DFT results

According to r2SCAN, MnCo4Ga3 in Pmmm has a mean Bader basin volume (Mn) of 10.5 Å³, a mean Bader basin volume (Co) of 12.1 Å³ and a mean Bader basin volume (Ga) of 11.7 Å³.
At the r2SCAN level, BaAmO3 in C2/c shows a mean Bader basin volume (Ba) of 24.0 Å³, a mean Bader basin volume (Am) of 15.5 Å³ and a mean Bader basin volume (O) of 14.7 Å³.
According to r2SCAN, La3CF5 in C2/c has a mean Bader basin volume (La) of 20.0 Å³, a mean Bader basin volume (C) of 21.2 Å³ and a mean Bader basin volume (F) of 14.6 Å³.
According to r2SCAN+rVV10, Tl3PbPu2S6 in C2/m has a mean Bader basin volume (Tl) of 30.1 Å³, a mean Bader basin volume (Pb) of 24.4 Å³, a mean Bader basin volume (Pu) of 19.7 Å³ and a mean Bader basin volume (S) of 28.2 Å³.
At the r2SCAN level, YScAl in P-62m shows a mean Bader basin volume (Y) of 19.6 Å³, a mean Bader basin volume (Sc) of 16.0 Å³ and a mean Bader basin volume (Al) of 39.3 Å³.
At the r2SCAN level, Fe2Zn in P-3m1 shows a mean Bader basin volume (Fe) of 12.1 Å³ and a mean Bader basin volume (Zn) of 12.0 Å³.
At the r2SCAN+rVV10 level, Ba12RhPt5 in C2/m shows a mean Bader basin volume (Ba) of 44.2 Å³, a mean Bader basin volume (Rh) of 41.5 Å³ and a mean Bader basin volume (Pt) of 43.4 Å³.
According to r2SCAN, Ti4CuSi4 in C2/m has a mean Bader basin volume (Ti) of 10.7 Å³, a mean Bader basin volume (Cu) of 14.1 Å³ and a mean Bader basin volume (Si) of 18.3 Å³.
At the r2SCAN level, BaMgAgAs2 in I-4m2 shows a mean Bader basin volume (Ba) of 27.5 Å³, a mean Bader basin volume (Mg) of 6.6 Å³, a mean Bader basin volume (Ag) of 23.1 Å³ and a mean Bader basin volume (As) of 32.6 Å³.
According to r2SCAN, Ba2NbSbO6 in Pmmn has a mean Bader basin volume (Ba) of 24.4 Å³, a mean Bader basin volume (Nb) of 9.2 Å³, a mean Bader basin volume (Sb) of 17.0 Å³ and a mean Bader basin volume (O) of 14.5 Å³.
According to r2SCAN, MgRhCuZn in F-43m has a mean Bader basin volume (Mg) of 5.1 Å³, a mean Bader basin volume (Rh) of 21.6 Å³, a mean Bader basin volume (Cu) of 15.2 Å³ and a mean Bader basin volume (Zn) of 12.9 Å³.
At the r2SCAN+rVV10 level, Sb(SH)S in Pnma shows a mean Bader basin volume (Sb) of 21.7 Å³, a mean Bader basin volume (H) of 6.3 Å³ and a mean Bader basin volume (S) of 26.4 Å³.